MgMo3S4 (P-1), (010) surface, ending in S over S and Mg, from the bulk band edges by HSE06 -> ionisation energy 5.2 eV